DFT results

Compound & Case & Method & Remark & Reaction threshold energy from thermochemistry at 0 K [eV] \\
\hline
gas-phase dissociative electron attachment e⁻ + 1-C6H12 → nPr⁻ + allyl & parent molecule: 1-hexene, allyl: allyl radical & CCSD(T)//ωB97X-D3(BJ) & not checked against measurements & 3.19 \\
gas-phase ion-pair formation e⁻ + SnMe(NH2)2 → Sn(NH2)2⁺ + CH3⁻ + e⁻ & - & B2GP-PLYP-D3(BJ)//ωB97X-D3(BJ) & not checked against measurements & 9.25 \\
the gas-phase dissociative electron attachment e⁻ + GaHF2 → GaF2 + H⁻ & - & r2SCAN-D4//ωB97X-D3(BJ) & not checked against measurements & 2.60 \\
gas-phase dissociative ionization e⁻ + S(OH)(OEt) → S(OH)⁺ + OEt + 2 e⁻ & - & PBE0-D3(BJ)//ωB97X-D3(BJ) & not checked against measurements; a structure keeps a stray imaginary mode & 11.95 \\
gas-phase dissociative electron attachment e⁻ + MeCp → C6H6 (SMILES CC1=CC=C[C]1) + H⁻ & parent molecule: methylcyclopentadienyl radical & ωB97M-V//ωB97X-D3(BJ) & not checked against measurements & 4.12 \\
the gas-phase dissociative ionization e⁻ + InCl(OH) → In(OH) + Cl⁺ + 2 e⁻ & - & PBE0-D3(BJ)//ωB97X-D3(BJ) & not checked against measurements & 15.05 \\
H atom elimination from SiHI$_2$ upon gas-phase electron capture to leave the SiI$_2$⁻ anion & - & PBE0-D3(BJ)//ωB97X-D3(BJ) & not checked against measurements & 0.29 \\
gas-phase ZrF⁺ production via e⁻ + ZrF(NH$_2$) → ZrF⁺ + NH$_2$ + 2e⁻ & - & CCSD(T)//ωB97X-D3(BJ) & not checked against measurements; a ground state's spin is unsure & 11.04 \\
gas-phase MgI⁺ production via e⁻ + MgI(NH$_2$) → MgI⁺ + NH$_2$ + 2e⁻ & - & r2SCAN-D4//ωB97X-D3(BJ) & not checked against measurements & 10.81 \\
the gas-phase dissociative ionization e⁻ + TaCl4(OAc) → TaCl4 + OAc⁺ (rearranged) + 2 e⁻ & - & PBE0-D3(BJ)//ωB97X-D3(BJ) & not checked against measurements & 12.01 \\
dissociative electron capture by gaseous Mo(CO)(NO) to form the Mo(CO)⁻ anion and neutral NO & - & PBE0-D3(BJ)//ωB97X-D3(BJ) & not checked against measurements; a ground state's spin is unsure & 2.15 \\
the gas-phase dissociative ionization e⁻ + IrMe2 → IrMe⁺ + CH3 + 2 e⁻ & - & CCSD(T)//ωB97X-D3(BJ) & not checked against measurements & 10.94 \\